ZrO2:Li (6.25 cat%) in the monoclinic P21/c phase with compensating V_O on 4.69% of sites, relaxed lattice parameters and positions (zero stress), one Zr30Li2O61 SQS, no configurational averaging / r²SCAN+rVV10 / effective coordination number of Li 4.8 / mean bond length of Li 2.091 Å / effective coordination number of Zr 6.5 / mean bond length of Zr 2.130 Å / effective coordination number of O 3.4 / mean bond length of O 2.131 Å